Calculated properties

PBEsol+DMFT run on Ba2MnWO6 (barium manganese tungstate) in I4/mmm, #139, S_O, 1 in every 18 substituted (remark: not the ground state) finished: largest lasting moment of a d shell in the paramagnet = 4.780 μB, largest instantaneous moment of a d shell = 4.803 μB
PBEsol+DMFT run on AlNiRh2(110) surface in Fm-3m, #225, 4.2 Å thick finished: largest lasting moment of a d shell in the paramagnet = 0.524 μB, largest instantaneous moment of a d shell = 1.183 μB, mass enhancement of the quasiparticles = 1.838
PBEsol+DMFT run on Al3GeMnSiY3 in P-6, #174 finished: largest lasting moment of a d shell in the paramagnet = 2.248 μB, largest instantaneous moment of a d shell = 2.749 μB
PBEsol+DMFT run on CoCrRh2(100) surface in I4/mmm, #139, 3.7 Å thick finished: largest lasting moment of a d shell in the paramagnet = 4.329 μB, largest instantaneous moment of a d shell = 4.423 μB
PBEsol+DMFT run on VF3 in Pm-3m, neutral H interstitial, 32-atom cell finished: largest lasting moment of a d shell in the paramagnet = 1.959 μB, largest instantaneous moment of a d shell = 2.078 μB
PBEsol+DMFT run on chalcopyrite copper gallium disulfide in I-42d, #122, Fe_Cu, 1 in every 8 substituted finished: largest lasting moment of a d shell in the paramagnet = 2.792 μB, largest instantaneous moment of a d shell = 2.864 μB
PBEsol+DMFT run on C3Cr2Y2 in C2/m, #12 finished: largest lasting moment of a d shell in the paramagnet = 0.268 μB, largest instantaneous moment of a d shell = 1.892 μB
PBEsol+DMFT run on GeMnTa(10-10) surface in P-62m, #189, 22.2 Å thick finished: largest lasting moment of a d shell in the paramagnet = 2.745 μB, largest instantaneous moment of a d shell = 3.111 μB
PBEsol+DMFT run on Fe2HfO9Sr3 in P-3m1, #164, Vac_Fe[0], 45 atoms per supercell finished: largest lasting moment of a d shell in the paramagnet = 3.130 μB, largest instantaneous moment of a d shell = 3.367 μB
PBEsol+DMFT run on CoC4N2H4Cl2 in Cmmm, #65, two-dimensional structure, 3-layer finished: largest lasting moment of a d shell in the paramagnet = 2.846 μB, largest instantaneous moment of a d shell = 2.881 μB
PBEsol+DMFT run on GaMnNiRh(110) surface in F-43m, #216, 4.2 Å thick finished: largest lasting moment of a d shell in the paramagnet = 4.030 μB, largest instantaneous moment of a d shell = 4.111 μB
PBEsol+DMFT run on S2Se2SnV in P-3m1, #164 finished: largest lasting moment of a d shell in the paramagnet = 0.844 μB, largest instantaneous moment of a d shell = 1.959 μB